Simulation summary

Within PBEsol, neutral interstitial helium (He(i)) in Sr-Au-Sn compound Sr3AuSn3 (P-1) (28-atom supercell, referenced to the pure elements) is found to have a defect formation energy of 0.6 eV.
ordered Hg0.5Zn0.5Te (P1) was studied in r2SCAN, where its lattice constant a equals 4.461 Å, its lattice constant b equals 7.351 Å and its lattice constant c equals 11.87 Å.
Within r2SCAN+D3(BJ), ZrTi2Sn2S10 (zirconium titanium tin sulfide) (C2/m) is found to have a lattice constant a of 13.18 Å, a lattice constant b of 3.566 Å, a lattice constant c of 13.88 Å, a density of 3.796 g/cm³, a mean distance to the nearest neighbour of 2.461 Å and a β of the conventional cell of 92.15 °.
A (100) film of Zr3Ga3Al (about 10 Å thick (on the ordered crystal's own axes), with Ge for the outermost Al) was studied in HSE06, where its work function equals 3.6 eV.
Within vdW-DF-C09, hafnium-site antimony (Sb(Hf)) in δ-hafnium nitride (1-in-27 replacement) is found to have a density of states within about 0.4 eV of the Fermi level of 0.284 states/eV per atom.
Within r2SCAN+D3(BJ), an isolated sheet of yttrium bromide (R-3) (2 layers thick) is found to have a hole mass (harmonic mean over directions) of 3.929 m_e.
Within DD-RSH-CAM, Hg substituting for In (4-fold site) in In3AlSe6 (Cm) (1 in 12) is found to have a largest spin moment on one atom of 0.186 μB.
Within PBEsol, the Ca-Pd-In-Sn compound Ca2Pd4InSn (P-3m1) is found to have a density of states within about 0.4 eV of the Fermi level of 0.467 states/eV per atom.